DFT results

## HfTiO$_{4}$ (hafnium titanate) (P4/nbm), Pban starting model
MACE-MPA-0+D3(BJ) (machine-learned potential) results
structural energy difference relative to the P4/nbm form: 0.000 meV per atom

## ZrTiS$_{4}$ (P4/nbm), Pban starting model
PET-OMat-S (machine-learned potential) results
structural energy difference relative to the P4/nbm form: 0.000 meV per atom